First-principles data

At the PET-OMat-S (machine-learned potential) level, Th2Ag [I4/mcm] shows an elastic constant C44 of 23.70 GPa, a Poisson's ratio (Hill average) of 0.384, a longitudinal speed of sound in a polycrystal of 2.907 km/s, a transverse speed of sound in a polycrystal of 1.261 km/s and an elastic Debye temperature of 139.2 K.
As measured, CdS (wurtzite, P63mc) has an electron mass of 0.205 m_e (single crystal, exciton magneto-absorption). At the DFT (LDA) level, zinc-blende CdS [F-43m] (remark: doubtful) shows a mean electron mass of 0.12 electron masses.
At the CHGNet 0.3.0 (machine-learned potential) level, HfSiS [P4/nmm] (pressurized to 6 GPa) (remark: without LO-TO splitting) shows a top optical phonon of 360 cm⁻¹.
According to CHGNet 0.3.0 (machine-learned potential), Ti2InC MAX phase has a volume of 15.3 Å³ per atom.